When Ti substituting for Cu at the (211) twin boundary in θ-CuAl2 (substituting for Cu 3.1 Å from the boundary plane, one solute atom per 0.74 nm²) is calculated with DFT-r2SCAN (remark: not checked against measurements; a lower, rearranged form isn't counted), the segregation energy from a substitutional site in bulk CuAl2 (negative if bound) is 0.02 eV.